At the GGA-PBEsol level, a neutral missing Si atom (site 1 of 7) in triclinic Si7Sn5 in P1 (24-atom cell, Sn-rich growth conditions) (remark: doubtful) shows a defect formation energy of 0.68 eV.